Task: estimate the r2SCAN+rVV10 result for a 5-atom Sn cluster on graphene (lowest heaped or upright form).
Answer: smallest Sn-Sn separation within the cluster 2.81 Å, shortest adsorbate–C(surface) distance 3.57 Å, sum of the Bader charges of the cluster atoms 0.05 e, μ$_{spin}$(cluster), Hirshfeld 0.0 μB and metal–support adhesion energy of the whole cluster, with the free cluster held in its adsorbed shape (positive if bound) 0.57 eV

Task: estimate the DFT-PBEsol result for a 2-atom tin nucleus on clean θ-TaN(0001) (Ta-terminated) (most favorable stacked or standing-up configuration).
Answer: smallest Sn-Sn separation within the cluster 2.68 Å, shortest adsorbate–Ta(surface) distance 2.84 Å, sum of the Bader charges of the cluster atoms -0.27 e, μ$_{spin}$(cluster), Hirshfeld 0.6 μB and metal–support adhesion energy of the whole cluster, with the free cluster held in its adsorbed shape (positive if bound) 4.11 eV

Task: estimate the r2SCAN+rVV10 result for Sn_2 on the (101) face of α-cristobalite SiO$_{2}$, single silanol number 4.9 OH/nm² (most favorable stacked or standing-up configuration).
Answer: smallest Sn-Sn separation within the cluster 2.77 Å, shortest adsorbate–H(surface) distance 2.69 Å, sum of the Bader charges of the cluster atoms 0.12 e, μ$_{spin}$(cluster), Hirshfeld 1.8 μB and metal–support adhesion energy of the whole cluster, with the free cluster held in its adsorbed shape (positive if bound) 0.49 eV